SiH2CH3 adsorbed on Co/Si-terminated CoSi(100) precovered with 3.2 Me-amd per nm², 1.56 nm² cell, Me-amd: N,N'-dimethylacetamidinate
functional: rev-vdW-DF2
remark: this method missed its lab check on clean surfaces; the layer has a lower arrangement that the search missed
formation energy relative to CH$_4$(g), SiH$_4$(g) and H$_2$(g): -0.08 eV

aminated monoclinic HfO$_2$(001) (bridging NH$_2$: 3.8 nm⁻², bridging OH: 3.8 nm⁻²), surface Hf atom (bonded to 5 O and N, and to O of the adsorbate; 1.2 Å below the adsorbate-free surface's top heavy atom) beside reacted H2O (split into OH (on Hf) and H (on N)), surface coverage 0.95 nm⁻²
functional: PBEsol ΔSCF on r2SCAN+rVV10 geometries
remark: its lab check passed, but had no case like this; the surface is metastable, as it has a lower form; other products may be lower; less sure for a transition metal in a compound
binding energy offset of the hafnium 4f7/2 photoemission peak from the substrate's own peak: -0.03 eV

amorphous 1:4:1 indium-gallium-zinc oxide, Zn atom (bonded to 4 O; to 5 O without the defect; 1.99 Å from the defect) at an O vacancy (charge +2; the missing O was bonded to 2 Ga and 1 Zn; nearest metals Zn at 2.0 Å, Ga at 2.3 Å, Ga at 2.6 Å, In at 3.0 Å and Ga at 3.7 Å)
functional: LAK on r2SCAN geometries
remark: such values missed their lab check; a learned potential made the glass; includes a lasting rearrangement of the glass
nuclear quadrupole coupling constant C_Q of ⁶⁷Zn: -15.6 MHz

nickel disilicide in Fm$\bar{3}$m, In$_\text{i}$ diffusion
functional: optB86b-vdW on r2SCAN geometries
remark: not checked against measurements
migration barrier in all three dimensions: 1.90 eV
dissolution energy of In at the rate-limiting saddle point (reference: bulk indium): 6.53 eV

Si vacancy near the SiO$_2$/Si(001) interface (model 3), 0.5 Å into the Si from interface 1, at a site bonded to 4 Si
functional: TASK
remark: one site in one model; one charge is only metastable; includes a wider rearrangement of the stack; its rebonding leaves an atom further out short of a bond; the same calculation in HSE06 missed its lab check
ε(0/-2) − E$_{VBM}$, Si: 1.79 eV
ε(-1/-2) − E$_{VBM}$, Si: 1.68 eV

silicon, pair made of a substitutional In impurity and O in an interstitial position, total magnetic moment 0 μB for q = +1 and 1 μB for q = 0
functional: DD-r2SCAN
E(0/+1) - E$_{VBM}$: 0.06 eV
E$_{CBM}$ - E(0/+1): 1.09 eV

bare AlN(10-10), Cl atom (bonded to Si, and to Al of the surface; one of 2 alike) of intact adsorbed Si2Cl6, coverage 1.08 per nm²
functional: r2SCAN on r2SCAN+rVV10 geometries
remark: at best metastable, as a reacted form is lower
initial-state Bader charge of Cl (no core hole): -0.78 e
q$_{Bader}$(Cl) with the core hole (hole charge included): -0.08 e
number of electrons gained by the adsorbate on core-hole formation from Bader analysis, which overestimates the charge transfer: 0.15
highest minus lowest initial-state Cl 2p3/2 core-level shift (CLS) among like atoms: 0.17 eV

clean InN(0001) with a 2×2 In-adatom reconstruction, reaction C3H8(g) → CH(CH3)2* + H* (dissociative adsorption; CH(CH3)2 goes to the In adatom and H to the In rest atom) at an adatom and the nearest rest atom (bare In and bare In), surface supercell of 1.30 nm²
functional: HSE06-D3(BJ)//r2SCAN+rVV10
remark: r2SCAN+rVV10 missed its lab check on barriers; the path was followed in a higher electronic state
E$_{TS}$ relative to separated reactants: 1.35 eV
activation energy for the back reaction: 1.51 eV

a-InGaO (In:Ga = 1:1), Ga atom (with a share of the trapped electrons; neighbours O at 1.89, 1.92 and 1.94 Å; nearest metal In at 2.60 Å; 1.66 Å from the defect) at an O vacancy with one H 2.1 Å away (charge -1; as H on metal; the missing O was bonded to 3 Ga; the metals nearest to the vacant site are Ga at 1.7 Å, In at 1.7 Å, Ga at 2.7 Å, Ga at 3.3 Å and Ga at 3.4 Å)
functional: HSE06 on r2SCAN geometries
remark: such values missed their lab check; a learned potential made the glass; metals trap two of the electrons, and in HSE06 such forms are almost never as stable as charge +1; includes a lasting rearrangement of the glass
gallium-71 quadrupolar coupling C_Q: -26.2 MHz
electric field gradient asymmetry parameter: 0.47

the gas-phase protolysis RuCl4 + CH3CH(CH3)OH → Ru(CH3CH(CH3)O)Cl3 + HCl
functional: ωB97M-V//ωB97X-D3(BJ)
Eckart-barrier tunneling enhancement factor at the highest saddle point at 100 °C: 1
Eckart-barrier tunneling enhancement factor at the highest saddle point at 200 °C: 1
Eckart-barrier tunneling enhancement factor at the highest saddle point at 300 °C: 1
Eckart-barrier tunneling enhancement factor at the highest saddle point at 400 °C: 1

thermal ALD of HfSi on Si-terminated HfSi(210) (axes b < c < a) from HfF4, then SiH3Cl, doses: 10 Pa for 2 s then 100 Pa for 10 s, with 5 s purges
functional: a mean-field microkinetic model on rev-vdW-DF2 (worse than guessing on published processes)
remark: this model missed its lab check; some by-products' volatility is assumed; no growth of HfSi; that may be false, as this functional puts deposition too far uphill; growth may be false, as a reactant would probably just condense
net GPC (Hf, 100 °C): 0.00 atoms/nm²
net GPC (Si, 100 °C): 0.00 atoms/nm²
net GPC (Hf, 200 °C): 0.00 atoms/nm²
net GPC (Si, 200 °C): 0.00 atoms/nm²

gaseous WO2(NH2)2, name: diamidodioxotungsten
functional: G0W0@ωB97X-D3(BJ)//ωB97X-D3(BJ)
remark: not checked against measurements
IE of occupied level 7, numbered from the top with degenerate levels merged: 13.7 eV
IE of occupied level 8, numbered from the top with degenerate levels merged: 15.1 eV
IE of occupied level 9, numbered from the top with degenerate levels merged: 17.5 eV
IE of occupied level 10, numbered from the top with degenerate levels merged: 27.0 eV
IE of occupied level 11, numbered from the top with degenerate levels merged: 27.5 eV
IE of occupied level 12, numbered from the top with degenerate levels merged: 28.1 eV

amorphous SiO2 on monolayer MoS2, Mo atom (bonded to 5 S at 2.35 to 2.39 Å; 2.3 Å from the defect's centre; 3.0 Å into the monolayer MoS2 from the other interface) at an S vacancy (charge 0; 1.5 Å into the monolayer MoS2 from the interface) in a stack
functional: HSE06 ΔSCF on HSE06+D3(BJ) geometries
remark: atoms' shifts narrowly missed their lab check; one small model of the interface; includes a wider rearrangement of the stack; atoms move off their sites
Mo 3d CLS vs. the same atom with the defect absent: -0.11 eV

wet-etch step in which aqueous HF$_2$⁻ breaks the W-O bond of the WO$_3$ cluster model WO$_2$(OH)-OWO$_2$OH, extra explicit waters: 4, etchant: 1 M, path: new group binds to the metal first
functional: PBE0-D3(BJ)/SMD//B3LYP-D4
remark: this method missed its lab check; the metal has fewer neighbors than in many solids, so may react far more easily than its film; the metal may hold too few waters; ωB97M-V's barriers on metals are below measured ones; forms with a further bridge, which can be much lower, were left out
Δ‡G at 25 °C (greatest increase from the reactants or any preceding local minimum): 43.7 kJ/mol
log10 of the reaction rate per bond in 1/s from the Eyring equation at 25 °C with 1 M etchant: 5.1

β-Si$_3$N$_4$(10$\bar{1}$0) with NH$_2$ and NH coverages of 4.5 and 4.5 nm⁻², band of the bend of NH bonded to two Si (5 modes per cell) at the reacting site before the step N-H* + HfCl4 → N-HfCl3* + HCl, simulation cell of 1.3 nm²
functional: rev-vdW-DF2
remark: such values missed their lab check in r2SCAN+rVV10
ω$_{harm}$ (intensity-weighted mean): 1139 cm⁻¹

gallium interstitial in amorphous WSi$_2$, starting positions at the largest voids, after relaxation, mean over sites
functional: DFT (r2SCAN)
remark: this method missed its lab check; a learned potential made the glass; other atoms move most in some hops; single hops understate the barrier to diffusion
smallest single-jump activation barrier: 0.83 eV
E$_{sol}$ at the saddle point of the easiest hop, referenced to bulk Ga: 1.42 eV

gaseous GaClBr2, name: dibromochlorogallium
functional: G0W0@ωB97X-D3(BJ)//ωB97X-D3(BJ)
IE of occupied level 1, numbered from the top with degenerate levels merged: 11.3 eV

substitutional Ir at the Si site 2.6 Å below the Si/Ti-terminated Ti$_5$Si$_3$(0001) surface
functional: RPBE on rescaled rev-vdW-DF2 geometries
remark: the same calculation in rev-vdW-DF2 missed its lab check on pure metals; not fully relaxed
energy to replace one silicon atom with iridium using the elemental solids as reservoirs: 0.31 eV

rutile SnO2 in P42/mnm, Ru on Sn's site, charge +1, spin 3/2, about D2h symmetry, nucleus: Ru with 6 O at 1.95 to 1.98 Å, part of the defect and with the most spin
functional: r2SCAN on HSE06 geometries
atomic spin population (Voronoi partitioning): 2.059 electrons

Si diffusion along the Σ13 (510)[001] STGB in bcc Mo
functional: DFT-PBEsol
remark: the same calculation in r2SCAN missed its lab check
segregation energy from the Mo lattice interior, most stable bulk site as reference (negative = stable segregation): -0.92 eV

amorphous Ga$_2$O$_3$, Ga atom (bonded to 5 O; 3.61 Å from the defect) at an O vacancy with one H 3.0 Å away (charge -1; as H on metal; the missing O was bonded to 3 Ga; the metals nearest to the vacant site are Ga at 1.0 Å, Ga at 1.8 Å, Ga at 2.5 Å, Ga at 3.0 Å and Ga at 3.2 Å)
functional: LAK on r2SCAN geometries
remark: such values missed their lab check; a learned potential made the glass; metals trap two of the electrons; includes a lasting rearrangement of the glass
gallium-71 quadrupolar coupling C_Q: -19.0 MHz

a-InZnO (In:Zn = 1:5), Zn atom (bonded to 4 O; 3.89 Å from the defect) at an O vacancy with one H 2.2 Å away (charge -1; as H on metal; the missing O was bonded to 4 Zn; the metals nearest to the vacant site are Zn at 1.6 Å, Zn at 1.6 Å, Zn at 1.9 Å, Zn at 2.3 Å and Zn at 3.4 Å)
functional: LAK on r2SCAN geometries
remark: such values missed their lab check; a learned potential made the glass; it may ionize in a larger cell; metals trap two of the electrons, and in HSE06 such forms are almost never as stable as charge +1
nuclear quadrupole coupling constant C_Q of ⁶⁷Zn: 17.8 MHz

reaction Ti(N(CH3)2)3(Cp)* → Ti(N(CH3)2)3* + (Cp)* on Si-terminated C54-TiSi2(111) precovered with 4.4 I per nm², A = 1.82 nm²
functional: r2SCAN+rVV10//rev-vdW-DF2
remark: the same calculation in rev-vdW-DF2 missed its lab check on clean surfaces' barriers; the layer rearranges into a higher form than its reference, and a lower one may exist; only an estimate, as no saddle converged
energy barrier for the surface reaction from the adsorbed initial state: 1.65 eV
transition-state energy relative to the gas-phase reactant: 1.05 eV

bare monoclinic-phase ZrO$_2$ ($\bar{1}$11) substrate, S atom (in ClOS; bonded to O and Cl, and to O of the surface) of reacted SOCl2 (split into ClOS (on O and Zr) and Cl (on Zr)), surface coverage 0.75 nm⁻²
functional: r2SCAN on r2SCAN+rVV10 geometries
remark: other products may be lower; less sure, as electrons probably drifted into a level that the hole pulls down
q$_{Bader}$(S) with the core hole (hole charge included): 1.80 e
number of electrons gained by the adsorbate on core-hole formation from Bader analysis, which overestimates the charge transfer: 0.76